First-principles data

[rev-vdW-DF2] ordered Sn₀.₇₅Ge₀.₂₅S (space group Cm) (remark: doubtful: the gap is so narrow that the bands may be inverted): electron effective mass m* = 0.29 m₀